am-InGaZnO4, Zn atom (bonded to 6 O; 3.92 Å from the defect) at an O vacancy holding two H (charge 0; as two H on metals; the missing O was bonded to 3 In and 1 Ga; nearest metals Ga at 1.7 Å, In at 2.1 Å, In at 2.3 Å, In at 2.6 Å and Zn at 3.4 Å) / r2SCAN (remark: not checked against measurements; a learned potential made the glass; with the core hole its sign may differ) / initial-state Zn 1s binding-energy shift (relative to its element's mean in the defect-free film) -0.18 eV / initial-state Zn 1s binding-energy shift (relative to the same atom without the defect) 0.02 eV
a-In–Ga–Zn–O with cation ratio In:Ga:Zn = 1:3:2, Zn atom (bonded to 4 O; 2.68 Å from the defect) at interstitial H (charge +1; as a hydroxyl; nearest metals Ga at 2.5 Å, In at 2.6 Å, Zn at 2.7 Å, Ga at 2.9 Å and Ga at 3.3 Å) / r2SCAN (remark: not checked against measurements; a learned potential made the glass; without the cell's charged background, about 0.2 eV higher per unit of positive charge; with the core hole its sign may differ) / initial-state Zn 1s binding-energy shift (relative to its element's mean in the defect-free film) -0.32 eV / initial-state Zn 1s binding-energy shift (relative to the same atom without the defect) 0.15 eV
a-In–Ga–Zn–O with cation ratio In:Ga:Zn = 1:1:4, Zn atom (bonded to 5 O; 3.07 Å from the defect) at an O vacancy (charge +2; the missing O was bonded to 1 In and 3 Zn; nearest metals Zn at 2.4 Å, Zn at 2.4 Å, Zn at 2.4 Å, In at 2.6 Å and Zn at 3.1 Å) / r2SCAN (remark: not checked against measurements; a learned potential made the glass; includes a lasting rearrangement of the glass; without the cell's charged background, about 0.2 eV higher per unit of positive charge; with the core hole its sign may differ) / initial-state Zn 1s binding-energy shift (relative to its element's mean in the defect-free film) 0.31 eV / initial-state Zn 1s binding-energy shift (relative to the same atom without the defect) 0.01 eV
a-In–Ga–Zn–O with cation ratio In:Ga:Zn = 4:2:3, Zn atom (bonded to 4 O; to 5 O without the defect; 3.47 Å from the defect) at an O vacancy holding two H (charge 0; as two H on metals; the missing O was bonded to 4 In; nearest metals In at 2.1 Å, In at 2.2 Å, In at 2.6 Å, In at 2.6 Å and In at 3.3 Å) / r2SCAN (remark: not checked against measurements; a learned potential made the glass; with the core hole its sign may differ) / initial-state Zn 1s binding-energy shift (relative to its element's mean in the defect-free film) -0.21 eV / initial-state Zn 1s binding-energy shift (relative to the same atom without the defect) 0.17 eV
indium zinc oxide (amorphous, 1 In per 3 Zn), Zn atom (bonded to 4 O; 2.66 Å from the defect) at interstitial H (charge +1; as a hydroxyl; nearest metals Zn at 2.3 Å, Zn at 2.3 Å, Zn at 2.5 Å, Zn at 2.5 Å and In at 2.6 Å) / r2SCAN (remark: not checked against measurements; a learned potential made the glass; without the cell's charged background, about 0.2 eV higher per unit of positive charge; with the core hole its sign may differ) / initial-state Zn 1s binding-energy shift (relative to its element's mean in the defect-free film) -0.22 eV / initial-state Zn 1s binding-energy shift (relative to the same atom without the defect) 0.13 eV
amorphous In-Ga-Zn oxide (In:Ga:Zn = 1:3:6), Zn atom (with a share of the trapped electrons; neighbours O at 1.99, 2.00 and 2.00 Å; nearest metal In at 2.59 Å; 4.65 Å from the defect) at interstitial H (charge -1; as a hydroxyl; nearest metals Zn at 2.4 Å, Zn at 2.7 Å, In at 2.7 Å, In at 2.7 Å and In at 2.8 Å) / r2SCAN (remark: not checked against measurements; a learned potential made the glass; metals trap two of the electrons, and in HSE06 such forms are almost never as stable as charge +1; includes a lasting rearrangement of the glass; without the cell's charged background, about 0.2 eV higher per unit of positive charge; with the core hole its sign may differ) / initial-state Zn 1s binding-energy shift (relative to its element's mean in the defect-free film) 0.68 eV / initial-state Zn 1s binding-energy shift (relative to the same atom without the defect) 0.57 eV
gallium zinc oxide (amorphous, 1 Ga per 5 Zn), Zn atom (bonded to 4 O; 3.93 Å from the defect) at an O vacancy holding one H (charge -1; as H on metal; the missing O was bonded to 2 Ga and 1 Zn; nearest metals Ga at 1.7 Å, Zn at 1.8 Å, Ga at 2.5 Å, Zn at 3.1 Å and Zn at 3.3 Å) / r2SCAN (remark: not checked against measurements; a learned potential made the glass; metals trap two of the electrons, and in HSE06 such forms are almost never as stable as charge +1; without the cell's charged background, about 0.2 eV higher per unit of positive charge; with the core hole its sign may differ) / initial-state Zn 1s binding-energy shift (relative to its element's mean in the defect-free film) -0.28 eV / initial-state Zn 1s binding-energy shift (relative to the same atom without the defect) 0.01 eV